Computed values

Calculations on one impact of a neutral 25 eV Ar atom on initially adsorbate-free p(2×2) asymmetric-dimer Si(100) slab with F added at an areal density of 13.5 nm⁻² (incident along the normal, aimed at a point 0.1 Å from the middle of the widest gap between the top atoms, on a line that passes 1.44 Å from F 0.5 Å below the top and 0.89 Å from Si 3.5 Å below the top, slab at 0 K) with RPBE on r2SCAN geometries (remark: not checked against measurements; a longer run might end differently; one trajectory, not a mean) yield a lasting energy change (of the relaxed slab and whatever left it, at rest, over the untouched slab and the free projectile) of 1.15 eV. Calculations on one impact of a neutral 50 eV Ar atom on bare monoclinic HfO2(-111) (incident along the normal, aimed at a point 0.1 Å from the middle of the widest gap between the top atoms, on a line that passes 0.30 Å from O 2.0 Å below the top and 1.78 Å from Hf 1.5 Å below the top, slab at 0 K) with DFT-r2SCAN (remark: not checked against measurements; one trajectory, not a mean) yield a lasting energy change (of the relaxed slab holding the Ar and whatever left it, at rest, over the untouched slab and the free projectile) of 8.38 eV. Calculations on one impact of a neutral 35 eV Ar atom on a-SiO2 surface model carrying 1.4 free OH per square nanometre (incident along the normal, aimed at a point 0.1 Å from the highest Si atom, on a line that passes 1.28 Å from O at the top and 1.96 Å from H 0.1 Å above the top, slab at 0 K) with r2SCAN+rVV10 on r2SCAN geometries (remark: not checked against measurements; a longer run might end differently; one trajectory, not a mean; a learned potential made the glass) yield a lasting energy change (of the relaxed slab and whatever left it, at rest, over the untouched slab and the free projectile) of 2.90 eV.